DFT results

## α-Al₂O₃, oxygen monovacancy
HSE06 results
M_tot (q = +2): 0 μB
M_tot (q = +1): 1 μB
M_tot (q = 0): 0 μB
M_tot (q = -2): 0 μB

## 4H-SiC (P6₃mc), vacancy-fluorine pair (V_Si–Fᵢ)
HSE06 results
remark: v_Si–F_i can rearrange into a lower defect; another spin is within 0.1 eV
M_tot (q = 0): 1 μB
M_tot (q = -1): 2 μB